formula, space group, theory, result
Fe2IrPd, P4/mmm, r2SCAN, average interband ε₂ between 800 and 2500 nm 41
K9BiP4S16, P21212, r²SCAN+rVV10 shifted to the HSE06 gap, direct absorption onset at α = 1 μm⁻¹ 2.95 eV; calculated excess of the optical onset over the energy gap 0.06 eV; direct absorption onset at α = 10 μm⁻¹ 3.60 eV; absorption coefficient at 589 nm from direct transitions 0.00 per μm; η_max of an ideal 0.5 μm thick solar cell (direct transitions only) 4.7 %
Pd5Sn2, Ibam, r2SCAN, DOS at the Fermi level (SOC included) 0.41 per eV per atom
PbCr5S8, C2/m, r2SCAN, "resistivity × MFP, worst axis 495 ×10⁻¹⁶ Ω m²"
Cu(HSeO3)2·2H2O, P21/c, HSE06, calculated electronic band gap 4.05 eV
NbF5, Pnma, r²SCAN+rVV10, V_zz at the Nb nucleus -10.7 ×10²¹ V/m²; quadrupole asymmetry parameter for niobium 0.26; magnitude of the Nb quadrupole coupling constant 82.5 MHz; maximum niobium nuclear quadrupole resonance (NQR) frequency 13.7 MHz
ScRuPdAl, Pmmm, r2SCAN, V_zz at the Al nucleus -1.59 ×10²¹ V/m²; quadrupole asymmetry parameter for aluminum 0.34; magnitude of the Al quadrupole coupling constant 5.64 MHz; maximum aluminum nuclear quadrupole resonance (NQR) frequency 1.66 MHz
Mg2BiH, Pnma, r²SCAN shifted to the HSE06 gap+SOC, calculated excess of the optical onset over the energy gap 0.50 eV; direct absorption onset at α = 10 μm⁻¹ 1.74 eV; absorption coefficient at 589 nm from direct transitions 28 per μm; η_max of an ideal 0.5 μm thick solar cell (direct transitions only) 15.8 %
Ba2Ag4InGe3, P-4m2, r2SCAN, spectral width of the indefinite-permittivity range 0.00 eV; average interband ε₂ between 800 and 2500 nm 30
Cs3NdPm2Te6, C2/m, r²SCAN+rVV10, electron DOS effective mass 1.2 mₑ; 300 K effective density of conduction-band states N_C 3.4e+19 cm^-3; gap to the next-higher conduction band 0.27 eV; effective mass of holes 0.55 mₑ; m_h* (DOS) 1.1 mₑ; effective density of states in the valence band at room temperature 2.9e+19 cm^-3
KRuRhAs2, I-4m2, HSE06, calculated electronic band gap 0.00 eV
Mg2Zn, P6222, r2SCAN, "ε″ (interband, 3 eV) 5.1; ε″ (interband, 5 eV) 1.1"
Cs2TiTe2S, C2/m, r²SCAN+rVV10, average QTAIM atomic volume of Cs 41.9 Å^3; average QTAIM atomic volume of Ti 11.7 Å^3; average QTAIM atomic volume of Te 59.1 Å^3; average QTAIM atomic volume of S 39.2 Å^3
Mg2MnNbN4, P2/m, r2SCAN, "ε″ (interband, 0.5 eV) 1.8; ε″ (interband, 0.75 eV) 2.2; ε″ (interband, 1 eV) 3.4; ε″ (interband, 1.25 eV) 4.9; ε″ (interband, 1.5 eV) 3.4; ε″ (interband, 2 eV) 4.0"
paraelectric LiNbO3, R-3c, r2SCAN, nearest-neighbour bond length d(Li–O) 1.96 Å; nearest-neighbour bond length d(Nb–O) 1.98 Å
potassium (K), Im-3m, r2SCAN, R(450 nm) 89 %; R(550 nm) 92 %; R(633 nm) 93 %; R(650 nm) 94 %